Computed values

Calculations on CuZrF₆ (copper(II) hexafluorozirconate) in R3̄ with rev-vdW-DF2 yield a density of states within about 0.2 eV of the Fermi level of 0.581 states/eV per atom, a spin polarisation near the Fermi level of -100 %, a largest spin moment on one atom of 0.768 μB and an energy relative to the P-3 structure of -78.31 meV/atom.